Calculated properties

PtCl2(ad) + H(ad) → PtCl(ad) + HCl(ad) on PtSi(011) (Si termination, b < a < c) by rev-vdW-DF2 (remark: the saddle is only one stage's, and another may be higher; DFT didn't follow the whole path) -> Pt–Cl distance in the transition state, breaking bond 3.27 Å, forming Cl-H bond distance at the TS 1.30 Å, absolute value of the transition-state imaginary frequency, frozen slab 27 cm^-1, q_ads(TS), net Bader charge -1.20 e, ZPE(TS) − ZPE(reactant state) -0.03 eV